Calculated properties

Crystal & Symmetry & Case & Theory & Result \\
\hline
TiGeTe₆ & C2/m & 2D sheet, 2 layers & r2SCAN+D3(BJ) & mean distance to the nearest neighbour 2.782 Å; height between the outermost atoms 11.43 Å; mean spacing of the layers 6.922 Å \\
MgLa₂Y(1 0 0) surface & C2/m & 13.1 Å film & r2SCAN & mean distance to the nearest neighbour 3.363 Å; distance between the film's outermost nuclei 10.97 Å; shortest distance between two atoms 3.236 Å \\